Calculated properties

DFT-LDA predicts that P_O in trigonal Ru₂SrO₆ (P3̄1m) (1 out of 18) (remark: doubtful: it includes the strain energy of another functional's geometry) has an energy of substitution of 2.69 eV.